ordered PbS0.4Se0.6(010) surface (Immm, no. 71), 12.1 Å thick layer
functional: HSEsol
E_vac − E_CBM: 3.22 eV

YPt2Al (R-3m)
functional: HSEsol
density of states within about 0.2 eV of the Fermi energy: 0.420 states/eV per atom
mean Fermi speed: 7.366 10⁵ m/s

Pd2SiGe5P4 (P1, no. 1)
functional: r2SCAN
calculated density: 5.458 g/cm^3
mean NN distance: 2.361 Å
a-axis lattice constant: 4.980 Å
b-axis lattice constant: 5.676 Å
length of lattice vector c: 8.279 Å
mean interatomic distance between silicon and its 4 nearest neighbouring atoms: 2.429 Å

Co3Al2Si(110) surface (P4/mmm, no. 123), 5.9 Å thick layer
functional: PBEsol
surface energy γ: 2.06 J/m^2

CrAl3 (I4/mmm), Mn substituting for Cr, 1 in 8
functional: HSE06
substitution energy: 0.05 eV

Zn5S2SeTe2(010) surface (Cm, no. 8), 6.0 Å thick layer
functional: GAM
ionization potential (IP): 5.58 eV

YPt2Ge (Pnma, no. 62)
functional: HSE06
density of states within about 0.4 eV of the Fermi energy: 0.280 states/eV per atom

RbSnCl2I(110) surface (P-1, no. 2), 4.6 Å thick layer
functional: HSE06
theoretical min. direct gap: 4.610 eV

HfCuAl5 (P4/mmm, no. 123), Cu_Hf (q = 0) defect, calculated in a cell of 28 atoms
functional: PBEsol
density of states within about 0.4 eV of the Fermi energy: 0.399 states/eV per atom

ordered ZrIn0.5Al0.5 (I-4m2, no. 119)
functional: r2SCAN+D3(BJ)
density of states within about 0.4 eV of the Fermi energy: 0.568 states/eV per atom

Mg2ZnCd2O5 (Cm, no. 8)
functional: r2SCAN
theoretical band-gap energy: 1.31 eV

In2Ga5AlP8 (P3m1, no. 156), V_Ga (q = 0) defect (site 4 of 5), 48-atom supercell, elemental reference states
functional: r2SCAN+D3(BJ)-ATM
formation energy E_f: 4.72 eV